DFT results

Vacancy-mediated migration of vanadium in NbAl3 (I4/mmm, #139) (substitutional on the Al site, paired with an Al vacancy, chemical potentials limited by the elemental phases or spontaneous vacancy formation, competing compounds neglected) was studied in PBEsol on r2SCAN geometries (remark: the same calculation in r2SCAN missed its lab check; an upper bound; diffusion in real samples may be far faster), where its activation energy of diffusion with equilibrium vacancies (Nb-rich) equals 2.58 eV and its activation energy of diffusion with equilibrium vacancies (Al-rich) equals 3.14 eV.

Vacancy-mediated migration of Os in MoN (Pnma, #62) (Mo-site substitution plus Mo vacancy, b < c < a cell convention, element-rich limits at the elemental phases or spontaneous vacancy onset, ignoring other compounds) was studied in r2SCAN meta-GGA (remark: this method missed its lab check; the perfect host can distort, which makes this less sure; diffusion in real samples may be far faster), where its activation energy of diffusion with equilibrium vacancies (Mo-rich) equals 3.52 eV and its activation energy of diffusion with equilibrium vacancies (N-rich) equals 2.50 eV.

Within RPBE on r2SCAN geometries, vacancy-mediated migration of Mn in RhAl (Pm-3m, #221) (substitutional on the Rh site, paired with a Rh vacancy, chemical potentials limited by the elemental phases or spontaneous vacancy formation, competing compounds neglected) (remark: the same calculation in r2SCAN missed its lab check; an upper bound; diffusion in real samples may be far faster) is found to have an activation energy of diffusion with equilibrium vacancies (Rh-rich) of 4.68 eV and an activation energy of diffusion with equilibrium vacancies (Al-rich) of 3.10 eV.

Ir migration by the vacancy mechanism in ZrN (Fm-3m) (on Zr's site, paired with a vacancy of Zr, rich limits set by the pure elements or spontaneous vacancies, ignoring other compounds) was studied in RPBE on r2SCAN geometries (remark: the same calculation in r2SCAN missed its lab check; diffusion in real samples may be far faster), where its activation energy of diffusion with equilibrium vacancies (Zr-rich) equals 4.26 eV and its activation energy of diffusion with equilibrium vacancies (N-rich) equals 2.29 eV.

Within RPBE on r2SCAN geometries, vacancy-mediated migration of Sb in Mo (Im-3m, #229) (substitutional on the Mo site, paired with V_Mo) (remark: the same calculation in r2SCAN missed its lab check on differences between solutes) is found to have an activation energy of diffusion with equilibrium vacancies of 3.81 eV and an activation energy of diffusion at a fixed vacancy concentration of 1.02 eV.

Vacancy-mediated migration of Pd in RuSi (Pm-3m, #221) (substitutional on the Si site, paired with a Si vacancy, chemical potentials limited by the elemental phases or spontaneous vacancy formation, competing compounds neglected) was studied in RPBE on r2SCAN geometries (remark: the same calculation in r2SCAN missed its lab check; may not be converged with the cell's size; diffusion in real samples may be far faster), where its activation energy of diffusion with equilibrium vacancies (Ru-rich) equals 2.88 eV and its activation energy of diffusion with equilibrium vacancies (Si-rich) equals 3.35 eV.

Vacancy-mediated migration of La in Al (Fm-3m, #225) (substitutional on the Al site, paired with V_Al) was studied in PBEsol on r2SCAN geometries (remark: the same calculation in r2SCAN missed its lab check on differences between solutes), where its activation energy of diffusion with equilibrium vacancies equals 0.75 eV and its activation energy of diffusion at a fixed vacancy concentration equals 0.06 eV.

Within r2SCAN meta-GGA, Ge migration by the vacancy mechanism in Ru2Al3 (I4/mmm) (starting from Ge on Ru's site and a vacancy of Ru, whose lowest pair has Ge moved to Al's site, rich limits set by the pure elements or spontaneous vacancies, ignoring other compounds) (remark: this method missed its lab check; an upper bound; diffusion in real samples may be far faster) is found to have an activation energy of diffusion with equilibrium vacancies (Ru-rich) of 5.29 eV and an activation energy of diffusion with equilibrium vacancies (Al-rich) of 3.38 eV.

Within RPBE on r2SCAN geometries, vacancy-mediated migration of Y in TiN (Fm-3m, #225) (substitutional on the Ti site, paired with a Ti vacancy, chemical potentials limited by the elemental phases or spontaneous vacancy formation, competing compounds neglected) (remark: the same calculation in r2SCAN missed its lab check; diffusion in real samples may be far faster) is found to have an activation energy of diffusion with equilibrium vacancies (Ti-rich) of 5.08 eV and an activation energy of diffusion with equilibrium vacancies (N-rich) of 3.32 eV.

Vacancy-mediated migration of Be in HfN (Fm-3m, #225) (substitutional on the N site, paired with a N vacancy, chemical potentials limited by the elemental phases or spontaneous vacancy formation, competing compounds neglected) was studied in RPBE on r2SCAN geometries (remark: the same calculation in r2SCAN missed its lab check; diffusion in real samples may be far faster), where its activation energy of diffusion with equilibrium vacancies (Hf-rich) equals 3.63 eV and its activation energy of diffusion with equilibrium vacancies (N-rich) equals 4.40 eV.

Within optB86b-vdW on r2SCAN geometries, vacancy-mediated migration of Pt in Hf (P63/mmc, #194) (substitutional on the Hf site, paired with V_Hf) (remark: the same calculation in r2SCAN missed its lab check on differences between solutes) is found to have an activation energy of diffusion with equilibrium vacancies of 3.04 eV and an activation energy of diffusion at a fixed vacancy concentration of 0.72 eV.

Within RPBE on r2SCAN geometries, vacancy-mediated migration of Ir in VN (P-6m2, #187) (substitutional on the V site, paired with a V vacancy, chemical potentials limited by the elemental phases or spontaneous vacancy formation, competing compounds neglected) (remark: the same calculation in r2SCAN missed its lab check; diffusion in real samples may be far faster) is found to have an activation energy of diffusion with equilibrium vacancies (V-rich) of 6.12 eV and an activation energy of diffusion with equilibrium vacancies (N-rich) of 4.18 eV.

Vacancy-mediated migration of Fe in NbN (P-6m2, #187) (substitutional on the N site, paired with a N vacancy, chemical potentials limited by the elemental phases or spontaneous vacancy formation, competing compounds neglected) was studied in r2SCAN meta-GGA (remark: this method missed its lab check; diffusion in real samples may be far faster), where its activation energy of diffusion with equilibrium vacancies (Nb-rich) equals 3.49 eV and its activation energy of diffusion with equilibrium vacancies (N-rich) equals 6.15 eV.

Within r2SCAN meta-GGA, vacancy-mediated migration of Zr in TiSi (Pnma, #62) (Ti-site substitution plus Ti vacancy, b < c < a cell convention, element-rich limits at the elemental phases or spontaneous vacancy onset, ignoring other compounds) (remark: this method missed its lab check; diffusion in real samples may be far faster) is found to have an activation energy of diffusion with equilibrium vacancies (Ti-rich) of 6.85 eV and an activation energy of diffusion with equilibrium vacancies (Si-rich) of 5.24 eV.

Within PBEsol on r2SCAN geometries, Cr migration by the vacancy mechanism in MoP (P-6m2) (on Mo's site, paired with a vacancy of Mo, rich limits set by the pure elements or spontaneous vacancies, ignoring other compounds) (remark: the same calculation in r2SCAN missed its lab check; diffusion in real samples may be far faster) is found to have an activation energy of diffusion with equilibrium vacancies (Mo-rich) of 6.49 eV and an activation energy of diffusion with equilibrium vacancies (P-rich) of 4.97 eV.

Within RPBE on r2SCAN geometries, vacancy-mediated migration of Sb in Ag (Fm-3m, #225) (substitutional on the Ag site, paired with V_Ag) (remark: the same calculation in r2SCAN missed its lab check on differences between solutes) is found to have an activation energy of diffusion with equilibrium vacancies of 1.03 eV and an activation energy of diffusion at a fixed vacancy concentration of 0.39 eV.